crystal & symmetry & theory & remark & result & measured \\
\hline
Hf3NbC2Si2 & P3m1 & r²SCAN & - & basal-plane ρe-ph at 300 K 40.91 μΩ-cm; c-axis resistivity due to electron-phonon scattering at 300 K 63.59 μΩ-cm; electron-phonon interaction constant lambda 0.798; electronic MFP λe (T = 300 K) 3.404 nm & - \\
beta-ZnMoO₄ & - & LDA & doubtful: it includes the strain energy of another functional's geometry & ΔHf -2.17 eV atom⁻¹ & ZnMoO4 (P-1): formation enthalpy -1139.7 kJ/mol \\